Calculated properties

According to transition-state theory with Eckart tunneling on CCSD(T)//ωB97X-D3(BJ), the protonolysis reaction InHCl2(g) + H2(g) → InH2Cl(g) + HCl(g) (remark: the same calculation in ωB97M-V missed its lab check on rates; its basis overbinds saddles with such heavy atoms, so the barrier is probably too low) has a log10 of the rate constant in cm³ molecule⁻¹ s⁻¹ (100 °C, high-pressure limit) of -29.7, a log10 of the rate constant in cm³ molecule⁻¹ s⁻¹ (200 °C, high-pressure limit) of -25.9, a log10 of the rate constant in cm³ molecule⁻¹ s⁻¹ (300 °C, high-pressure limit) of -23.4 and a log10 of the rate constant in cm³ molecule⁻¹ s⁻¹ (400 °C, high-pressure limit) of -21.7. According to transition-state theory with Eckart tunneling on PBE0-D3(BJ)//ωB97X-D3(BJ), the protonolysis of Si(CH3)2(N(CH3)2)(OH) by H2O in the gas phase, yielding Si(CH3)(N(CH3)2)(OH)2 and CH4 (remark: the same calculation in ωB97M-V missed its lab check on rates) has a log10 of the rate constant in cm³ molecule⁻¹ s⁻¹ (100 °C, high-pressure limit) of -38.0, a log10 of the rate constant in cm³ molecule⁻¹ s⁻¹ (200 °C, high-pressure limit) of -33.2, a log10 of the rate constant in cm³ molecule⁻¹ s⁻¹ (300 °C, high-pressure limit) of -30.0 and a log10 of the rate constant in cm³ molecule⁻¹ s⁻¹ (400 °C, high-pressure limit) of -27.7. At the transition-state theory with Eckart tunneling on ωB97M-V//ωB97X-D3(BJ) level, the gas-phase abstraction In(CH3)3 + F → In(CH2)(CH3)2 + HF (remark: in ωB97M-V at 300 °C it's limited by collisions, so only an upper bound; overstated, as the saddle lies below the reactants; the pair may be trapped as a complex) shows a log10 of the rate constant in cm³ molecule⁻¹ s⁻¹ (100 °C, high-pressure limit) of -9.3, a log10 of the rate constant in cm³ molecule⁻¹ s⁻¹ (200 °C, high-pressure limit) of -9.2, a log10 of the rate constant in cm³ molecule⁻¹ s⁻¹ (300 °C, high-pressure limit) of -9.2 and a log10 of the rate constant in cm³ molecule⁻¹ s⁻¹ (400 °C, high-pressure limit) of -9.1. According to transition-state theory with Eckart tunneling on PBE0-D3(BJ)//ωB97X-D3(BJ), the abstraction reaction IrCl(CO)3 + SiCl3 → Ir(CO)3 + SiCl4 in the gas phase (remark: not checked against measurements; overstated, as the saddle lies below the reactants; strong spin-orbit coupling is left out) has a log10 of the rate constant in cm³ molecule⁻¹ s⁻¹ (100 °C, high-pressure limit) of -9.7, a log10 of the rate constant in cm³ molecule⁻¹ s⁻¹ (200 °C, high-pressure limit) of -10.1, a log10 of the rate constant in cm³ molecule⁻¹ s⁻¹ (300 °C, high-pressure limit) of -11.0 and a log10 of the rate constant in cm³ molecule⁻¹ s⁻¹ (400 °C, high-pressure limit) of -11.7. At the transition-state theory with Eckart tunneling on ωB97M-V//ωB97X-D3(BJ) level, the vapor-phase conversion of Ga(CH3)3 and GeH4 into GaH(CH3)2 and GeH3CH3 by exchange of ligands (remark: not checked against measurements) shows a log10 of the rate constant in cm³ molecule⁻¹ s⁻¹ (100 °C, high-pressure limit) of -33.4, a log10 of the rate constant in cm³ molecule⁻¹ s⁻¹ (200 °C, high-pressure limit) of -29.2, a log10 of the rate constant in cm³ molecule⁻¹ s⁻¹ (300 °C, high-pressure limit) of -26.5 and a log10 of the rate constant in cm³ molecule⁻¹ s⁻¹ (400 °C, high-pressure limit) of -24.5. At the transition-state theory with Eckart tunneling on CCSD(T)//ωB97X-D3(BJ) level, the gas-phase addition WO2Cl2 + SiH3N(CH3)2 → WO(N(CH3)2)(SiH3O)Cl2 (remark: not checked against measurements; overstated, as the saddle lies below the reactants; may be far slower at low pressure; its basis overbinds saddles with such heavy atoms, so the barrier is probably too low) shows a log10 of the rate constant in cm³ molecule⁻¹ s⁻¹ (100 °C, high-pressure limit) of -14.9, a log10 of the rate constant in cm³ molecule⁻¹ s⁻¹ (200 °C, high-pressure limit) of -15.2, a log10 of the rate constant in cm³ molecule⁻¹ s⁻¹ (300 °C, high-pressure limit) of -15.4 and a log10 of the rate constant in cm³ molecule⁻¹ s⁻¹ (400 °C, high-pressure limit) of -15.5. According to transition-state theory with Eckart tunneling on PBE0-D3(BJ)//ωB97X-D3(BJ), the gas-phase ligand exchange Rh(C2H4)2(acac) + Si2H6 → RhH(C2H4)2 + CH3C(O)CHC(CH3)OSiH2SiH3 (acac: acetylacetonate) (remark: not checked against measurements) has a log10 of the rate constant in cm³ molecule⁻¹ s⁻¹ (100 °C, high-pressure limit) of -26.0, a log10 of the rate constant in cm³ molecule⁻¹ s⁻¹ (200 °C, high-pressure limit) of -23.6, a log10 of the rate constant in cm³ molecule⁻¹ s⁻¹ (300 °C, high-pressure limit) of -22.1 and a log10 of the rate constant in cm³ molecule⁻¹ s⁻¹ (400 °C, high-pressure limit) of -20.9. According to transition-state theory with Eckart tunneling on PBE0-D3(BJ)//ωB97X-D3(BJ), the protonolysis reaction SiH2ClOH(g) + H2O(g) → SiH2(OH)2(g) + HCl(g) (remark: the same calculation in ωB97M-V missed its lab check on rates) has a log10 of the rate constant in cm³ molecule⁻¹ s⁻¹ (100 °C, high-pressure limit) of -23.3, a log10 of the rate constant in cm³ molecule⁻¹ s⁻¹ (200 °C, high-pressure limit) of -21.3, a log10 of the rate constant in cm³ molecule⁻¹ s⁻¹ (300 °C, high-pressure limit) of -20.0 and a log10 of the rate constant in cm³ molecule⁻¹ s⁻¹ (400 °C, high-pressure limit) of -19.1. According to transition-state theory with Eckart tunneling on r2SCAN-D4//ωB97X-D3(BJ), the gas-phase abstraction ScCp2Cl + H → ScCp2 + HCl (remark: not checked against measurements) has a log10 of the rate constant in cm³ molecule⁻¹ s⁻¹ (100 °C, high-pressure limit) of -16.0, a log10 of the rate constant in cm³ molecule⁻¹ s⁻¹ (200 °C, high-pressure limit) of -14.3, a log10 of the rate constant in cm³ molecule⁻¹ s⁻¹ (300 °C, high-pressure limit) of -13.4 and a log10 of the rate constant in cm³ molecule⁻¹ s⁻¹ (400 °C, high-pressure limit) of -12.9. According to transition-state theory with Eckart tunneling on PW6B95-D3(BJ)//ωB97X-D3(BJ), the gas-phase protolysis Cu(dmap)2 + (CH3)2NNH2 → Cu(CH3N(CH3)NH)(dmap) + Hdmap (Hdmap: 1-dimethylamino-2-propanol, dmap: 1-dimethylamino-2-propoxide) (remark: the same calculation in ωB97M-V missed its lab check on rates) has a log10 of the rate constant in cm³ molecule⁻¹ s⁻¹ (100 °C, high-pressure limit) of -19.9, a log10 of the rate constant in cm³ molecule⁻¹ s⁻¹ (200 °C, high-pressure limit) of -19.1, a log10 of the rate constant in cm³ molecule⁻¹ s⁻¹ (300 °C, high-pressure limit) of -18.6 and a log10 of the rate constant in cm³ molecule⁻¹ s⁻¹ (400 °C, high-pressure limit) of -18.3. According to transition-state theory with Eckart tunneling on ωB97M-V//ωB97X-D3(BJ), the gas-phase reaction of (η5-C5H5)Rh(CO)2 with CH3CH2OH to form Rh(CH3CH2O)(CO)2 and C5H6 (remark: this method missed its lab check on rates) has a log10 of the rate constant in cm³ molecule⁻¹ s⁻¹ (100 °C, high-pressure limit) of -30.6, a log10 of the rate constant in cm³ molecule⁻¹ s⁻¹ (200 °C, high-pressure limit) of -27.1, a log10 of the rate constant in cm³ molecule⁻¹ s⁻¹ (300 °C, high-pressure limit) of -25.0 and a log10 of the rate constant in cm³ molecule⁻¹ s⁻¹ (400 °C, high-pressure limit) of -23.5. According to transition-state theory with Eckart tunneling on PBE0-D3(BJ)//ωB97X-D3(BJ), the protonolysis reaction In(CH3)3(g) + HBr(g) → In(CH3)2Br(g) + CH4(g) (remark: the same calculation in ωB97M-V missed its lab check on rates) has a log10 of the rate constant in cm³ molecule⁻¹ s⁻¹ (100 °C, high-pressure limit) of -12.8, a log10 of the rate constant in cm³ molecule⁻¹ s⁻¹ (200 °C, high-pressure limit) of -12.9, a log10 of the rate constant in cm³ molecule⁻¹ s⁻¹ (300 °C, high-pressure limit) of -12.9 and a log10 of the rate constant in cm³ molecule⁻¹ s⁻¹ (400 °C, high-pressure limit) of -12.9.